Calculated properties

gas-phase ligand exchange via proton transfer MoCl5 + HN(CH3)2 → Mo(N(CH3)2)Cl4 + HCl; PBE0-D3(BJ)//ωB97X-D3(BJ) (remark: the same calculation in ωB97M-V missed its lab check on activation energies); activation enthalpy at 298 K (from separated reactants, doublet path) 8.8 kJ/mol
gas-phase reaction SiCl2(CH3)2 → SiCl(CH2)(CH3) + HCl; ωB97M(2)//PBE0-D3(BJ) (remark: not checked against measurements); reaction enthalpy at 298 K 332.3 kJ/mol
aqueous conversion of [Zn(C3H2O4)(H2O)4] (octahedral, singlet, ligand bound by 2 carboxyl O) to [Zn(C3H2O4)(H2O)3] (trigonal bipyramidal, singlet, ligand bound by 2 carboxyl O), balanced by liquid water; ligand, in any protonation state: malonate; ωB97M-V/SMD//B3LYP-D4 with no outer waters (remark: not checked against measurements); standard Gibbs energy change at 25 °C 2.9 kJ/mol
amorphous SiO2 with 4.1 OH/nm², reaction [C2F3O2]* + Ru(EtCp)2 → EtCp* + [C2F3O2]Ru(EtCp) (Ru(EtCp)2 = bis(ethylcyclopentadienyl)ruthenium) at a full inhibitor layer of CF3COOH (bound by CF3COOH + OH* → C2O2F3* + H2O; 3.4 per nm²), less one molecule per cell,, slab cell with a surface area of 1.45 nm²; HSE06-D3(BJ)//r²SCAN+rVV10 (remark: not checked against measurements; one patch of a glass that a learned potential made; the separated products may be too high; the slab has a lower form); reaction energy (from the separated reactants to the separated products) 2.72 eV
bare, unpassivated (100) TiN, surface N atom (bonded to 5 Ti, and to Si of the adsorbate; level with the adsorbate-free surface's top heavy atom) beside intact adsorbed SiF4, adsorbed at a surface density of 0.86 × 10¹⁴ per cm²; r²SCAN+rVV10; shortest bond length N-Ti 2.20 Å; longest bond length N-Ti 2.25 Å; bond length N-Si (to the adsorbate) 1.71 Å
diamond cubic Si (Fd-3m), In on Si's site next to interstitial C, charge 0, spin 1/2, about Cs symmetry, nucleus: In with 5 Si at 2.54 to 3.02 Å, part of the defect, 3.92 Å from the atom with the most spin; r²SCAN on HSE06 geometries (remark: sensitive to the k-mesh); net spin on the atom (in its Voronoi cell) 0.000 electrons
amorphous HfO2 with 6.7 OH/nm², reaction O-H* + Hf(MeCp)2Me(OMe) → O-Hf(MeCp)2(OMe)* + CH4 (Hf(MeCp)2Me(OMe) = methoxo(methyl)bis(methylcyclopentadienyl)hafnium) at a full inhibitor layer of aniline (bound by aniline + OH* → C6H6N* + H2O; 4.2 per nm²), less one molecule per cell,, slab cell with a surface area of 1.19 nm²; HSE06-D3(BJ)//r²SCAN+rVV10 (remark: not checked against measurements; a surface atom is drawn up, over an unknown barrier; one patch of a glass that a learned potential made); reaction energy (from the separated reactants to the adsorbed products) -0.55 eV; reaction energy (from the separated reactants to the separated products) -0.64 eV
Zr4Al3 (P6/mmm, No. 191), off-stoichiometric, +0.2 at.% Al; RPBE + transition-state theory with r²SCAN vibrations (remark: the same calculation in r2SCAN missed its lab check on diffusion in compounds; leaves out a mechanism that could be faster; a lower path may exist); Arrhenius activation energy at 300 °C of the net-transport (not tracer) diffusivity of whole formula units (along c) 4.15 eV; log10 of the net-transport (not tracer) diffusivity of whole formula units in cm²/s at 100 °C (along c) -56.0; log10 of the net-transport (not tracer) diffusivity of whole formula units in cm²/s at 300 °C (along c) -36.4; log10 of the net-transport (not tracer) diffusivity of whole formula units in cm²/s at 400 °C (along c) -31.0
a-InGaZnO4 at a low density of 5.53 g/cm³, Ga atom (bonded to 4 O at 1.84 to 1.88 Å), defect-free, melt-quenched sample 4; LAK on r²SCAN geometries (remark: such values missed their lab check; a learned potential made the glass); quadrupole coupling C_Q of ⁷¹Ga -13.0 MHz
freestanding (111)-oriented Hf0.5Zr0.5O2 thin film 5 cation layers thick, cut from the ferroelectric orthorhombic Pca2_1 phase, polar axis c, Hf and Zr in alternate planes, at +1.5% biaxial strain, with 1 × (OH⁻ added on the positive face and H⁺ added on the negative face) per 47 Å² cell; r²SCAN+rVV10 (remark: not checked against measurements); in-plane stress along the cell's 7.25 Å edge (of the equally strained bulk crystal, positive if tensile) 5.01 GPa; in-plane stress perpendicular to the cell's 7.25 Å edge (of the equally strained bulk crystal, positive if tensile) 5.42 GPa; in-plane shear stress magnitude along the cell's 7.25 Å edge (of the equally strained bulk crystal) 0.53 GPa; surface stress along the cell's 7.25 Å edge (positive if tensile) 5.30 N/m; surface stress perpendicular to the cell's 7.25 Å edge (positive if tensile) 2.79 N/m; magnitude of the shear surface stress along the cell's 7.25 Å edge 0.02 N/m
polar orthorhombic (Pca21) Hf0.5Zr0.5O2 with Al on 6.25% of the cation sites, Y on 6.25% of the cation sites and compensating vacancies on 3.12% of the O sites, stress-free, one quasi-random Hf14Zr14Al2Y2O62 cell, uniform polarization reversal with oxygen crossing the cation planes, through Pbcm; r2SCAN (remark: the same calculation in r2SCAN+rVV10 missed its lab check; real films switch at far lower fields); intrinsic coercive field from the path's steepest slope (forward) 15.7 MV/cm; intrinsic coercive field from the path's steepest slope (backward) 17.6 MV/cm
As_Si in PtSi(011) (Si termination, depth 5.1 Å), unit cell with b < a < c; r²SCAN+rVV10 on rescaled rev-vdW-DF2 geometries (remark: the same calculation in rev-vdW-DF2 missed its lab check on pure metals); substitution energy (As taken from gaseous AsH3 minus 3/2 H2, Si returned to solid Si) 0.61 eV
gaseous SiI2, name: diiodosilylene; r²SCAN-D4//ωB97X-D3(BJ) (remark: this method's mean absolute error is over its lab check's limit); vertical ionization energy 8.69 eV
two-atom system of uncharged La and W in free space, lowest electronic state found, relative to the separated-atom limit; scalar-relativistic LDA (remark: not checked against measurements; lacks spin-orbit coupling, which matters here); interaction energy (1.8 Å apart) 0.646 eV; interaction energy (2 Å apart) -4.032 eV; interaction energy (2.2 Å apart) -5.164 eV
Pbcn-phase HfO2 with Mg substituting 3.12% of the cations, compensated by O vacancies at 1.56% of O sites, polar-phase (001) in-plane lattice, ε_∥ = -3%, this phase in its lowest-energy epitaxial orientation, single quasirandom Hf31MgO63 supercell; PBEsol (remark: not checked against measurements); shortest edge of the pseudocubic cell 4.865 Å; middle edge of the pseudocubic cell 5.064 Å; longest edge of the pseudocubic cell 5.793 Å
Y2Rh3Ge (R-3m), r2SCAN structure; LAK + Boltzmann transport with a constant mean free path (remark: the same calculation in r2SCAN missed its lab check; so anisotropic that a polycrystal's value can lie far from the mean); ordinary weak-field Hall coefficient at 295 K (negative if electron-like) (field along a) -1.52 ×10⁻¹⁰ m³/C; ordinary weak-field Hall coefficient at 295 K (negative if electron-like) (field along c) 3.25 ×10⁻¹⁰ m³/C; ordinary weak-field Hall coefficient at 295 K (negative if electron-like) (averaged over directions) 0.073 ×10⁻¹⁰ m³/C
wurtzite Al0.67Sc0.33N with Gd on 2.08% of the cation sites, stress-free, one quasi-random Al31Sc16GdN48 cell, uniform polarization reversal through the layered hexagonal structure; HSE06 on r²SCAN+rVV10 geometries (remark: not checked against measurements); switching barrier 88.7 meV per formula unit
Mg2Au (Pnma, No. 62), crystal structure from r2SCAN, cell edges b, a, c in order of increasing length; HSE06; ballistic conductance per area (across the (001) plane) 0.725 ×10¹⁵ S/m²; ballistic conductance per area (across the (100) plane) 0.669 ×10¹⁵ S/m²; ballistic conductance per area (across the (010) plane) 0.695 ×10¹⁵ S/m²; ballistic conductance per area (across the (110) plane) 0.720 ×10¹⁵ S/m²; ballistic conductance per area (across the (101) plane) 0.662 ×10¹⁵ S/m²; ballistic conductance per area (across the (011) plane) 0.723 ×10¹⁵ S/m²
V3Al (Pm-3n, No. 223); optB88-vdW//rev-vdW-DF2 (remark: has imaginary modes; only collinear orders in a small cell were searched); net magnetic moment per formula unit 0.81 μB; largest atomic moment 0.25 μB
reaction Mo(Cp)* → Mo* + (Cp)* on Mo(111); harmonic transition-state theory on optB88-vdW//rev-vdW-DF2 (remark: the same calculation in rev-vdW-DF2 missed its lab check on barriers; DFT didn't follow the whole path); log10 of the forward rate constant in s⁻¹ (200 °C) 0.7; log10 of the forward rate constant in s⁻¹ (300 °C) 2.7; log10 of the forward rate constant in s⁻¹ (400 °C) 4.2; log10 of the backward rate constant in s⁻¹ (300 °C, per site at unit coverages) 6.8
amorphous In-Ga-Zn oxide (In:Ga:Zn = 1:3:2), Zn atom (bonded to 4 O at 1.92 to 2.16 Å), defect-free, quenched sample 5; HSE06 on r²SCAN geometries (remark: such values missed their lab check; a learned potential made the glass); quadrupole coupling C_Q of ⁶⁷Zn 24.6 MHz
3C-SiC (F-43m, No. 216), Be at the C position, q = +4, Be relaxed into a vacancy–Be_i-like complex, phonon–electron scattering omitted, n_def = 1 × 10^20 cm^-3; r²SCAN + T-matrix and Boltzmann transport (remark: this method missed its lab check on dopants that give free carriers; the defect's scattering is probably a little low; may not be converged in the phonon mesh); reduction of the lattice thermal conductivity at 300 K 54 %; added thermal resistivity at 300 K 2.4 m K/kW
dissociation of adsorbed CHOH into adsorbed COH and H on the Al/Ni-terminated NiAl(110) surface; harmonic transition-state theory on optB88-vdW//rev-vdW-DF2 (remark: the same calculation in rev-vdW-DF2 missed its lab check on barriers); log10 of the forward rate constant in s⁻¹ (200 °C) 5.4; log10 of the forward rate constant in s⁻¹ (300 °C) 6.9; log10 of the forward rate constant in s⁻¹ (400 °C) 8.0; log10 of the backward rate constant in s⁻¹ (300 °C, per site at unit coverages) 6.1
P42/nmc tetragonal Hf0.5Zr0.5O2, Be on 3.12% of cation sites, compensating O vacancies on 1.56% of O sites, polar-phase (001) in-plane lattice, ε_∥ = +2%, this phase in its lowest-energy epitaxial orientation, single quasirandom Zr16Hf15BeO63 supercell; r²SCAN+rVV10 (remark: the tetragonal cell is distorted, and is tetragonal only on average); volume per cation site 34.51 Å³; mean in-plane stress (positive if tensile) 6.5 GPa
hydroxylated monoclinic ZrO2(-111), with 4.5 bridging OH per nm², reaction O-H* + MoO2Cl2 → O-MoO2Cl* + HCl, 1.33 nm² cell, gas at 10 Pa; transition-state theory on rev-vdW-DF2//r²SCAN+rVV10 (remark: this method missed its lab check on sticking probabilities; a higher saddle may lie on the way; the saddle covers only part of the step); log10 of the reverse rate constant in s⁻¹ (250 °C) 5.9; log10 of the reaction probability per collision (250 °C) 0.0
[Hf(C3H6NO2)(OH)3(H2O)] dissolved in water, distorted octahedral, singlet, ligand bound by 1 amine N and 1 carboxyl O; ligand, in any protonation state: β-alaninate; B3LYP-D4/C-PCM with no outer waters; highest harmonic wavenumber 3858 cm-1
a-In2O3 containing one V_O, number of atoms: 180, sample index: 4; HSE06 + transition-state theory with r²SCAN prefactors (remark: a learned potential made the glass; not checked against measurements; the highest saddle's energy is only estimated); activation energy of the defect's diffusivity (charge +2, 100 to 400 °C) 1.14 eV; log10 of the diffusivity's Arrhenius prefactor in cm²/s (charge +2, 100 to 400 °C) -1.2
HCl on AlN(10-10) with each top-layer Al capped by one F and each top-layer N by one H, non-dissociative adsorption, θ = 1.08 nm⁻²; ωB97M-V//r²SCAN+rVV10 (remark: not checked against measurements); adsorption energy (negative if bound) -0.43 eV
isolated Ag atom on substrate-free 1H-WS2 single layer with a through-thickness S divacancy, one S atom missing from each face at the same lateral site; RPBE on r²SCAN+rVV10 geometries (remark: not checked against measurements); barrier to pass through the sheet from where it lands 5.55 eV
the reaction SiBrCH3* → SiCH3* + Br* on Si-terminated TaSi2(10-12); r²SCAN+rVV10//rev-vdW-DF2 (remark: not checked against measurements); reaction energy (each species adsorbed separately) -0.85 eV
HF2⁻-induced splitting of AlF2(H2O)-OAl(OH)2(H2O) (Al2O3 model cluster) at its Al–O bond under aqueous conditions, plus 3 explicit H2O, etchant conc. 1 M, route beginning with attachment of the incoming group to the metal; ωB97M-V/C-PCM//B3LYP-D4 (remark: this method missed its lab check; the metal has fewer neighbors than in many solids, so may react far more easily than its film; the metal may hold too few waters; ωB97M-V's barriers on metals are below measured ones; forms with a further bridge, which can be much lower, were left out); Gibbs energy barrier at 25 °C (largest rise from the reactants or any minimum reached first) 24.9 kJ/mol; log10 of the Eyring rate per bond in s⁻¹ (25 °C, 1 mol/L of etchant) 8.4
antipolar orthorhombic (Pbca) Hf0.5Zr0.5O2 with Sc on 6.25% of the cation sites, compensating vacancies on 1.56% of the O sites and uncompensated vacancies on 1.56% of the O sites, stress-free, one quasi-random Hf15Zr15Sc2O62 cell; r²SCAN+rVV10; effective coordination number of Sc 5.9; mean bond length of Sc 2.129 Å; effective coordination number of Hf 6.7; mean bond length of Hf 2.130 Å; effective coordination number of Zr 6.6; mean bond length of Zr 2.144 Å